Calculated properties

We ran r2SCAN meta-GGA on KNa2FeH6 (P-1) and found that its [1−10]-direction electron mass is 1.9 m₀ and its electron m* at 7° relative to [110] is 25 m₀.
When monoclinic PbCH<sub>5</sub>SBr<sub>3</sub> (Pm) is calculated with r2SCAN meta-GGA, the electron effective mass along a direction 4° from [001] is 0.16 m₀, the m<sub>e</sub>*[010] is 0.82 m₀ and the conduction-band effective mass 4° off the bc-plane normal is 1.1 m₀.
When Sr3Sn2S7 (Pbam) is calculated with r2SCAN meta-GGA, the electron effective mass along c is 0.19 m₀, the electron effective mass along the a axis is 0.23 m₀ and the m<sub>e</sub>*[010] is 0.26 m₀.
When orthorhombic Ca<sub>3</sub>WO<sub>5</sub>Cl<sub>2</sub> (Pnma) is calculated with r2SCAN meta-GGA, the m<sub>e</sub>*[010] is 1.6 m₀ and the electron effective mass along c is 1.9 m₀.
When monoclinic C<sub>14</sub>H<sub>8</sub>N<sub>2</sub> (P2<sub>1</sub>/c) is calculated with r²SCAN+rVV10, the electron effective mass along c is 2.5 m₀, the m<sub>e</sub>*[010] is 3.2 m₀ and the effective electron mass along a* is 5.3 m₀.
We ran r2SCAN meta-GGA on Ag3PO4 (R3c) and found that its m<sub>n</sub>* parallel to the (001) plane is 0.52 m₀ and its electron effective mass along c is 0.63 m₀.
We ran r2SCAN meta-GGA on triclinic KPr(SO<sub>4</sub>)<sub>2</sub> (P-1) and found that its electron m* at 4° relative to [10−1] is 2.2 m₀, its electron m* at 26° relative to [101] is 10 m₀ and its effective mass of electrons at an angle of 12° to the crystallographic b axis is 33 m₀.
When monoclinic Zn<sub>2</sub>Sn<sub>2</sub>As<sub>3</sub>P (C2) is calculated with r²SCAN+rVV10, the effective electron mass at 28° to the a direction is 0.049 m₀, the m<sub>e</sub>*[010] is 0.052 m₀ and the effective electron mass at 28° to the ab-plane normal is 0.058 m₀.
When orthorhombic CsNa<sub>2</sub>As (Pmmn) is calculated with r²SCAN+rVV10, the electron effective mass along c is 0.14 m₀, the electron effective mass along the a axis is 0.16 m₀ and the m<sub>e</sub>*[010] is 0.19 m₀.
We ran r²SCAN+rVV10 on TlBaTeBr (R-3m) and found that its m<sub>n</sub>* parallel to the (001) plane is 0.73 m₀ and its electron effective mass along c is 6.4 m₀.
We ran r²SCAN+rVV10 on RbLa2Br7 (Cmmm) and found that its electron effective mass along c is 28 m₀.
When triclinic C<sub>11</sub>H<sub>18</sub>CdO<sub>10</sub> (P-1) is calculated with r²SCAN+rVV10, the conduction-band effective mass 12° off the bc-plane normal is 1.7 m₀ and the effective mass of electrons at an angle of 12° to the crystallographic b axis is 5.2 m₀.